Simulation summary

PtNi2Al3 (Pmmm), substitutional In on the Al site (next to 6 Al, 6 Ni and 2 Pt), 1 out of 12 by r²SCAN => DOS near EF (about ±0.4 eV) 0.397 states/eV per atom
TiTaSb (I4/mmm), neutral Ti vacancy, 30 atoms/cell by HSE06 => DOS near EF (about ±0.4 eV) 0.470 states/eV per atom
L12 TiRh3 by optPBE-vdW => DOS near EF (about ±0.4 eV) 0.928 states/eV per atom
Mo4P3As5 (Cm), neutral O in an interstitial position, 36 atoms/cell by GGA-PBEsol => DOS near EF (about ±0.4 eV) 0.339 states/eV per atom
L12 CrPt3 (Pm-3m), substitutional Sn on the Pt site, 1 out of 24 by HSE03 => DOS near EF (about ±0.4 eV) 0.661 states/eV per atom, spin polarisation in the vicinity of the Fermi level 37.48 %, largest single-site spin moment (m_max) 3.432 Bohr magnetons
Zr3MoRh2 (P4/mmm) by HSE06 => DOS near EF (about ±0.4 eV) 0.501 states/eV per atom
Ca2Mg3Ga (R-3m) by LDA => DOS near EF (about ±0.4 eV) 0.605 states/eV per atom
AuCu7Sn8 (P-3m1), neutral Cu vacancy (site 4 of 4), 48 atoms/cell by HSE12s => DOS near EF (about ±0.4 eV) 0.294 states/eV per atom